According to PBE0-D3(BJ)/SMD//B3LYP-D4, hydrolytic cleavage of the boron–oxygen bond of the B2O3 model compound B(OH)2-OB(OH)2 by H2O in an aqueous medium (associative route in pure H₂O, 3 explicit waters in addition to the reactants) (remark: this method missed its lab check; in ωB97M-V/SMD it lies below a neighboring minimum, so is no barrier from that side) has a TS2 free energy referenced to the free reactants (H-transfer step, T = 25 °C) of 32.3 kJ mol⁻¹ and a Gibbs free energy of TS3 (H transfer) relative to the separated reactants at 25 °C of 40.6 kJ mol⁻¹.